{"compound": "Mg2V3O8", "space_group": "C2/m, #12", "method": "r2SCAN meta-GGA", "cell length a [Å]": 10.57, "b [Å]": 5.726, "c lattice constant [Å]": 4.779, "density [g/cc]": 4.090, "mean nearest-neighbour (NN) spacing [Å]": 1.870, "β (conventional cell) [°]": 112.4}
{"compound": "Pt2CuAl6", "space_group": "Immm", "system": "neutral Pt-on-Cu antisite, 36-atom cell, from the pure elements", "method": "r2SCAN+D3(BJ)", "formation enthalpy [eV]": -2.3}
{"compound": "4H-NbSe2", "system": "Sn_Nb (site 1 of 3), site fraction 1/16", "method": "HSE06+D3(BJ)", "remark": "doubtful: the cells may differ in a second way, such as a distortion that only some of them made, so their differences needn't come from the stated change", "DOS within ~0.4 eV of E_F [states/eV per atom]": 0.448}
{"compound": "TaWAs2", "space_group": "Amm2, #38", "method": "PET-OMAD-S (machine-learned potential)", "mean atomic volume [Å³ per atom]": 16}
{"compound": "SnGe2Se2Te(110) surface", "space_group": "Cmc2_1, #36", "system": "11.4 Å thick film", "method": "SCAN", "IP [eV]": 4.6}
{"compound": "HgMg2Zn2SeTe4", "space_group": "Cm, #8", "method": "PET-OMat-S (machine-learned potential)", "incompressibility [GPa]": 38}
{"compound": "Sc4Ir2Pt", "space_group": "R-3m, #166", "method": "DFT (PBEsol)", "mean atomic volume [Å³ per atom]": 18}
{"compound": "Na6FeS4", "space_group": "P6_3mc, #186", "system": "Sb_Fe, site fraction 1/4", "method": "DFT (PBEsol)", "cell length a [Å]": 8.997, "c lattice constant [Å]": 6.813, "mean distance between the dopant and its 4 nearest neighbours [Å]": 2.576, "per-atom volume change ΔV/V_0 [%]": 3.067}
{"compound": "CuCrO2", "space_group": "C2/m, #12", "system": "neutral H_i, 32-site supercell", "method": "PBEsol+DMFT", "maximum long-time d-shell magnetic moment in the paramagnetic phase [μB]": 2.893, "largest instantaneous d-shell moment m_inst [μB]": 3.042}
{"compound": "scheelite-type GdVO4(001) surface", "system": "5.6 Å thick film", "method": "PBEsol+SOC", "surface energy [J/m²]": 0.7}
{"compound": "In3Ga2Sn2(110) surface", "space_group": "C2/m, #12", "system": "9.1 Å thick film", "method": "DFT (PBEsol)", "WF [eV]": 3.9}
{"compound": "D019 Ni3In", "system": "Sn_Ni, site fraction 1/18", "method": "r2SCAN meta-GGA", "DOS within ~0.4 eV of E_F [states/eV per atom]": 0.913, "highest spin magnetic moment among all atomic sites [μB]": 0.000}
{"compound": "NbWRuCo5", "space_group": "Pmm2, #25", "system": "neutral V_Co (site 2 of 5), 32-site supercell", "method": "DFT (PBEsol)", "DOS within ~0.4 eV of E_F [states/eV per atom]": 0.993}
{"compound": "Cs2TiF6", "space_group": "Fm-3m, #225", "system": "vanadium at the titanium position, site fraction 1/4", "method": "DFT-LDA", "total spin moment per cell [μB]": 1, "highest spin magnetic moment among all atomic sites [μB]": 1.005}
{"compound": "Ba2HfO4", "space_group": "I4/mmm, #139", "system": "vanadium at the hafnium position, site fraction 1/5", "method": "r2SCAN meta-GGA", "cell length a [Å]": 4.127, "c lattice constant [Å]": 13.40, "mean distance between the dopant and its 6 nearest neighbours [Å]": 1.978, "per-atom volume change ΔV/V_0 [%]": -1.807}
{"compound": "MgMoFe4", "space_group": "F-43m, #216", "method": "r2SCAN meta-GGA", "remark": "doubtful", "cell length a [Å]": 6.825}